DFT results

* CoIr5 in P4/mmm: MACE-MPA-0 (machine-learned potential) polycrystalline shear modulus in the Voigt-Reuss-Hill approximation 201.1 GPa, E$_{Hill}$ 508.5 GPa, elastic modulus C$_{11}$ 689.0 GPa, elastic modulus C$_{12}$ 194.3 GPa, elastic modulus C$_{13}$ 246.9 GPa, elastic modulus C$_{33}$ 503.5 GPa
* AlAg$_{2}$ in C2/m, monoclinic: HSE06 cell volume per atom 16.9 Å3/atom